Simulation summary

According to r²SCAN+rVV10, As2CaSb2Sr in Pm, No. 6 has a states at the Fermi level of 0.27 per eV per atom. According to r²SCAN+rVV10, lanthanum gallium phosphide (LaGaP) in C2/m, No. 12 has a states at the Fermi level of 0.26 per eV per atom. According to DFT-r2SCAN, Y2ZnIn3 intermetallic in Fmmm, No. 69 has a states at the Fermi level of 0.43 per eV per atom. According to DFT-r2SCAN, calcium lanthanum copper germanide (CaLaCuGe3) in Fmmm, No. 69 has a states at the Fermi level of 0.39 per eV per atom. According to DFT-r2SCAN, CeB2C in R-3m has a states at the Fermi level of 0.54 per eV per atom. At the DFT-r2SCAN level, Hf2Co3Ni in R-3m shows a states at the Fermi level of 0.70 per eV per atom. According to DFT-r2SCAN, HfNi4Zn8 intermetallic in I4/mmm, No. 139 has a states at the Fermi level of 0.49 per eV per atom. At the DFT-r2SCAN level, copper silicide (Cu5Si) in Cmmm, No. 65 shows a states at the Fermi level of 0.29 per eV per atom. According to DFT-r2SCAN, ordered Sr0.5Ca0.5Ge in Pmc21, No. 26 has a states at the Fermi level of 0.32 per eV per atom. At the DFT-r2SCAN level, Mg3Ni2Ga2 intermetallic in Pbcm, No. 57 shows a states at the Fermi level of 0.37 per eV per atom. At the DFT-r2SCAN level, nickel copper antimonide (Ni6CuSb) in P-6m2, No. 187 shows a states at the Fermi level of 0.80 per eV per atom. At the DFT-r2SCAN level, As2Mn3Ni3P in P-62m, No. 189 shows a states at the Fermi level of 0.37 per eV per atom. According to DFT-r2SCAN, YZn5 in P63/mmc has a states at the Fermi level of 0.25 per eV per atom. At the DFT-r2SCAN level, yttrium rhodium germanide (Y6Rh2Ge) in Immm, No. 71 shows a states at the Fermi level of 0.58 per eV per atom. At the DFT-r2SCAN level, FeCuZn2 in R-3m shows a states at the Fermi level of 0.39 per eV per atom. According to DFT-r2SCAN, Fe2RhPt6 intermetallic in C2/m, No. 12 has a states at the Fermi level of 0.81 per eV per atom. At the DFT-r2SCAN level, Ti5Mn4 intermetallic in P-3m1, No. 164 shows a states at the Fermi level of 0.83 per eV per atom. According to DFT-r2SCAN, Sr2Pt5Zn5 intermetallic in Pmmm, No. 47 has a states at the Fermi level of 0.31 per eV per atom. According to DFT-r2SCAN, Gd7Rh3 intermetallic in P63mc, No. 186 has a states at the Fermi level of 0.78 per eV per atom. According to DFT-r2SCAN, TiCoIrIn intermetallic in F-43m, No. 216 has a states at the Fermi level of 0.34 per eV per atom. According to DFT-r2SCAN, SrHgAl in Imm2 has a states at the Fermi level of 0.41 per eV per atom. At the DFT-r2SCAN level, Au2Sn in Pnma shows a states at the Fermi level of 0.33 per eV per atom. According to r²SCAN+rVV10, Ba6Bi2PTe in P21/c, No. 14 has a states at the Fermi level of 0.29 per eV per atom. At the DFT-r2SCAN level, Hf4GeAs7 in Pm shows a states at the Fermi level of 0.17 per eV per atom.